Simulation summary

At the PET-OMAD-S (machine-learned potential) level, 6H-silicon carbide (initially P63mc, polymorph 1) shows a total-energy difference E − E_P3m1 of -0.03 meV atom⁻¹. At the rigid-ion Morse (force field) level, LiAlO2 (lithium aluminum oxide) [R3m] shows a total-energy difference E − E_P3m1 of -150.8 meV atom⁻¹. According to SevenNet-l3i5 (machine-learned potential), CuPt-ordered In2PAs [R3m] has a total-energy difference E − E_P3m1 of -5.38 meV atom⁻¹. At the SCAN level, ordered Si0.5Ge0.5 [P6_3/mmc] (remark: doubtful: it includes the strain energy of another functional's geometry) shows a total-energy difference E − E_P3m1 of 403.4 meV atom⁻¹. At the PET-MAD-S 1.6+D3(BJ) (machine-learned potential) level, CdZnS2 [P-4m2] shows a total-energy difference E − E_P3m1 of -18.74 meV atom⁻¹. According to MS2, CuAu-ordered In0.5Ga0.5Sb (remark: doubtful: it includes the strain energy of another functional's geometry) has a total-energy difference E − E_P3m1 of -6.67 meV atom⁻¹. At the DFT (r2SCAN) level, CuPt-ordered InGaAs2 [R3m] shows a total-energy difference E − E_P3m1 of -10.30 meV atom⁻¹. According to DFT (LDA), zincblende Si0.5Sn0.5 (remark: doubtful: it includes the strain energy of another functional's geometry) has a total-energy difference E − E_P3m1 of 0.55 meV atom⁻¹. At the Stillinger-Weber (force field) level, ordered ZnS0.5Se0.5 [R3m] shows a total-energy difference E − E_P3m1 of 1.48 meV atom⁻¹. According to EAM (force field), TaTi [Cmmm] has a total-energy difference E − E_P3m1 of -34.74 meV atom⁻¹. According to MACE-MPA-0 (machine-learned potential), CoRu [R-3m] has a total-energy difference E − E_P3m1 of 74.87 meV atom⁻¹. According to r2SCAN+D3(BJ), CuGaO2 (copper gallium oxide) [Pna2_1] (remark: doubtful: it includes the strain energy of another functional's geometry) has a total-energy difference E − E_P3m1 of -164.4 meV atom⁻¹. According to DFT-PBE, CuPt [Pm-3m] (remark: doubtful: it includes the strain energy of another functional's geometry) has a total-energy difference E − E_P3m1 of 11.95 meV atom⁻¹. At the SevenNet-0 (machine-learned potential) level, B2 AgMg shows a total-energy difference E − E_P3m1 of -148.3 meV atom⁻¹. At the PET-OMat-S (machine-learned potential) level, ordered In0.5Al0.5N [Pna2_1] shows a total-energy difference E − E_P3m1 of -106.6 meV atom⁻¹. According to DFT (LDA), Al2PAs [P-4m2] has a total-energy difference E − E_P3m1 of -1.78 meV atom⁻¹. At the SevenNet-0 (machine-learned potential) level, 3C-germanium carbide shows a total-energy difference E − E_P3m1 of -4.32 meV atom⁻¹. According to PBE+D3(BJ), ordered Mg0.75Zn0.25O [R-3m] has a total-energy difference E − E_P3m1 of -87.57 meV atom⁻¹. According to PET-OMAD-S (machine-learned potential), ordered Cd0.5Zn0.5Se [R3m] has a total-energy difference E − E_P3m1 of -1.71 meV atom⁻¹. According to MACE-MPA-0 (machine-learned potential), CuIn [R-3m] has a total-energy difference E − E_P3m1 of -26.79 meV atom⁻¹. At the rigid-ion Morse (force field) level, CoO2Zn [R-3m] (initialized in the C2/m phase) shows a total-energy difference E − E_P3m1 of -66.52 meV atom⁻¹. According to BLYP, ordered In0.5Al0.5Sb [P-4m2] has a total-energy difference E − E_P3m1 of -9.18 meV atom⁻¹. According to PET-OMat-S (machine-learned potential), ordered Hg0.5Mg0.5Se [P6_3mc] has a total-energy difference E − E_P3m1 of 5.99 meV atom⁻¹.